[HSE06] Ni₄AuIn (F4̄3m, no. 216), neutral In monovacancy, 24-atom cell, from the pure elements (remark: not the ground state; doubtful: it includes the strain energy of another functional's geometry): E_form = 2.53 eV
[PBEsol] double perovskite Sr₂CoNbO₆ (Fm3̄m, no. 225), neutral antisite Co on the Nb sublattice, 40-atom cell, from the pure elements (remark: doubtful): E_form = 7.73 eV
[optB88-vdW] Ge₇S₃Se₄ (Cm, no. 8), neutral interstitial H atom, 42-atom cell, from the pure elements (remark: doubtful: it includes the strain energy of another functional's geometry): E_form = 1.77 eV
[PBEsol] Ni₂TlSe₂ (I4/mmm, no. 139), neutral antisite Se on the Ni sublattice, 25-atom cell, from the pure elements: E_form = 1.39 eV